Ge₂BiSb₃Te₂Se₆ [Cm, no. 8] by HSE06 hybrid DFT (remark: doubtful: it includes the strain energy of another functional's geometry) -> mixing energy relative to Ge₂BiSb₃Te₈ and Ge₂BiSb₃Se₈ in the Cm structure 20.90 meV atom⁻¹